- K2BaGe2Te2O12 (P-3, trigonal): DFT-r2SCAN principal component of the electric field gradient at the potassium nucleus -6.42 10²¹ V/m², EFG asymmetry parameter η at K 0.00, NQR transition frequency of potassium-39 4.68 MHz, ³⁹K quadrupolar coupling constant 9.37 MHz